Simulation summary

| Compound | Space group | Theory | Crystal density [g/cc] | Formation energy with respect to competing phases [meV per atom] | Cohesive energy [eV per atom] | Electronic density of states at the Fermi level N(E_F) [per eV per atom] |
|---|---|---|---|---|---|---|
| K3Ag2Cu2O8 | No. 2 | r2SCAN meta-GGA | 4.12 | 60 | 3.38 | 0.40 |